Task: estimate the LDA result for a neutral Sb vacancy (VSb) (next to 1 Se and 5 Te) in a sheet of Sb6SeTe8 (30-site supercell, all Δμ = 0 relative to the elemental phases) (remark: doubtful: it includes the strain energy of another functional's geometry).
Answer: E_f 1.73 eV

Task: estimate the rMS-RPBEl result for a neutral La vacancy (VLa) in LaRu2Sb2 (P4/nmm, no. 129) (30-site supercell, all Δμ = 0 relative to the elemental phases) (remark: doubtful: it includes the strain energy of another functional's geometry).
Answer: E_f 4.64 eV

Task: estimate the LDA result for neutral H at an interstitial site (H_{i}) in MoNi8 (I4/mmm, no. 139) (supercell size: 27 atoms, chemical potential limit: Mo-rich) (remark: doubtful: it includes the strain energy of another functional's geometry).
Answer: E_f -0.50 eV

Q: What does r2SCAN+rVV10 give for a neutral La vacancy in LaNiO3 (Imma) (40-atom cell, from the pure elements) (remark: doubtful: it includes the strain energy of another functional's geometry)?
A: The E_f is 12.22 eV.

Q: What does mBEEF give for a neutral Si vacancy (VSi) (site 2 of 2) in ordered Sn0.5Si1.5GeC (C2, no. 5) (32-site supercell, all Δμ = 0 relative to the elemental phases) (remark: doubtful: it includes the strain energy of another functional's geometry)?
A: The E_f is 3.20 eV.

Q: What does HSE06 give for a neutral Ga interstitial in GaAl2P2As (Cm) (36-atom cell, from the pure elements) (remark: doubtful: it includes the strain energy of another functional's geometry)?
A: The E_f is 3.97 eV.

Task: estimate the PBEsol result for a neutral K-on-Cs antisite defect (KCs) in CsK2CdF5 (Immm, no. 71) (36-site supercell, all Δμ = 0 relative to the elemental phases).
Answer: E_f 0.21 eV

Q: What does MACE-MPA-0 (machine-learned potential) give for a neutral Zn vacancy (VZn) (site 1 of 2) in SrAg6Zn6 (C2/m, no. 12) (26-site supercell, all Δμ = 0 relative to the elemental phases)?
A: The E_f is 0.76 eV.

Task: estimate the r2SCAN+SOC result for a neutral Ga-on-Sn antisite defect (GaSn) in Y3NiGa3Sn2 (P31m, no. 157) (27-site supercell, all Δμ = 0 relative to the elemental phases) (remark: doubtful: it includes the strain energy of another functional's geometry).
Answer: E_f -0.11 eV

Q: What does HSE06 give for a neutral Si-on-vanadium antisite defect (Si_{V}) in VNi2Si3 (P-4m2, no. 115) (24-site supercell, all Δμ = 0 relative to the elemental phases) (remark: doubtful: it includes the strain energy of another functional's geometry)?
A: The E_f is -0.79 eV.

Task: estimate the MACE-MPA-0 (machine-learned potential) result for a neutral Sc vacancy (site 5 of 6) in YSc6InN8 (R3m) (48-atom cell, from the pure elements).
Answer: E_f 7.33 eV

Task: estimate the PBEsol result for a neutral Ge-on-W antisite defect (GeW) in W3Ge (Pm-3n, no. 223) (supercell size: 32 atoms, chemical potential limit: W-rich).
Answer: E_f 0.79 eV

Q: What does r2SCAN give for a neutral Se vacancy (VSe) (site 5 of 6) in ordered In0.375Ga0.625Se0.75S0.25 (Pm, no. 6) (32-site supercell, all Δμ = 0 relative to the elemental phases) (remark: doubtful: it includes the strain energy of another functional's geometry)?
A: The E_f is 2.13 eV.

Task: estimate the LDA result for a neutral Zn-on-Ag antisite defect (ZnAg) (site 2 of 3) in La2Ag4ZnGa3 (P-4m2, no. 115) (30-site supercell, all Δμ = 0 relative to the elemental phases) (remark: doubtful: it includes the strain energy of another functional's geometry).
Answer: E_f -0.12 eV

Q: What does PBEsol give for a neutral S vacancy (VS) (site 2 of 2) in a sheet of Pt3TeS4Se (36-site supercell, all Δμ = 0 relative to the elemental phases)?
A: The E_f is 1.88 eV.

Q: What does LDA give for neutral C at an interstitial site (C_{i}) in Hf2RuAl3 (R-3m, no. 166) (24-site supercell, all Δμ = 0 relative to the elemental phases) (remark: doubtful: it includes the strain energy of another functional's geometry)?
A: The E_f is 0.75 eV.

Task: estimate the optPBE-vdW result for a neutral C vacancy (VC) (site 6 of 8) in W3Si5C8 (Pm, no. 6) (64-site supercell, all Δμ = 0 relative to the elemental phases) (remark: doubtful: it includes the strain energy of another functional's geometry).
Answer: E_f 2.58 eV

Q: What does vdW-DF2 give for a neutral Pd-on-Cu antisite defect (PdCu) in ScPdCuSn (F-43m, no. 216) (32-site supercell, all Δμ = 0 relative to the elemental phases) (remark: doubtful: it includes the strain energy of another functional's geometry)?
A: The E_f is -0.62 eV.

Task: estimate the SevenNet-l3i5 (machine-learned potential) result for a neutral O interstitial in TiSn2PtSe8 (P3m1) (36-atom cell, from the pure elements) (remark: doubtful: it includes the strain energy of another functional's geometry).
Answer: E_f -0.50 eV

Q: What does AM05 give for a neutral S-on-Cu antisite defect (SCu) in Cu3PS4 (copper thiophosphate) (P-43m, no. 215) (32-site supercell, all Δμ = 0 relative to the elemental phases) (remark: doubtful: it includes the strain energy of another functional's geometry)?
A: The E_f is 1.72 eV.

Q: What does r2SCAN give for a neutral S vacancy (VS) (site 2 of 8) in ordered Mg0.25Hg0.125Zn0.625S (P3m1, no. 156) (64-site supercell, all Δμ = 0 relative to the elemental phases)?
A: The E_f is 2.47 eV.

Q: What does PBEsol give for a neutral Au vacancy (site 5 of 7) in Au13Cu3 (Amm2) (32-atom cell, Au-rich)?
A: The E_f is 0.88 eV.

Task: estimate the r2SCAN result for a neutral La vacancy (VLa) (5-fold site) in La3NPBi (P2_1/m, no. 11) (24-site supercell, all Δμ = 0 relative to the elemental phases).
Answer: E_f 5.35 eV

Task: estimate the MACE-MPA-0 (machine-learned potential) result for a neutral Se-on-Ag antisite defect (SeAg) in Ag4SnSe5 (I4/m, no. 87) (40-site supercell, all Δμ = 0 relative to the elemental phases).
Answer: E_f 0.30 eV

Q: What does r2SCAN+SOC give for a neutral Ta vacancy (VTa) (17-fold site) in Ta5Si3N (P6_3/mcm, no. 193) (36-site supercell, all Δμ = 0 relative to the elemental phases) (remark: doubtful: it includes the strain energy of another functional's geometry)?
A: The E_f is 2.22 eV.

Task: estimate the PBEsol result for a neutral Ni-on-Ge antisite defect (NiGe) (9-fold site) in Hf2TiNi4Ge4 (Immm, no. 71) (33-site supercell, all Δμ = 0 relative to the elemental phases).
Answer: E_f 1.92 eV

Task: estimate the N12 result for a neutral Sb interstitial (Sb_{i}) in Co2Sb3 (R-3c, no. 167) (supercell size: 30 atoms, chemical potential limit: Co-rich) (remark: doubtful: it includes the strain energy of another functional's geometry).
Answer: E_f 1.92 eV

Q: What does r2SCAN+rVV10 give for a neutral Ir vacancy (VIr) (13-fold site) in CrIr2 (P-62m, no. 189) (supercell size: 27 atoms, chemical potential limit: Cr-rich)?
A: The E_f is 2.63 eV.

Q: What does r2SCAN give for a neutral Y interstitial (Y_{i}) in Y8SiSe3S4 (R-3m, no. 166) (32-site supercell, all Δμ = 0 relative to the elemental phases)?
A: The E_f is 5.82 eV.

Q: What does HSE06 give for a neutral Ag interstitial in LiAgCl2 (P-4m2) (32-atom cell, from the pure elements)?
A: The E_f is 2.33 eV.

Task: estimate the r2SCAN result for a neutral Mg-on-Cd antisite defect (MgCd) (site 1 of 3) in MgCd5Te6 (P2, no. 3) (24-site supercell, all Δμ = 0 relative to the elemental phases).
Answer: E_f -0.99 eV

Task: estimate the LDA result for a neutral Al vacancy (VAl) in AlAsSe3 (C2/m, no. 12) (30-site supercell, all Δμ = 0 relative to the elemental phases) (remark: doubtful: it includes the strain energy of another functional's geometry).
Answer: E_f 3.21 eV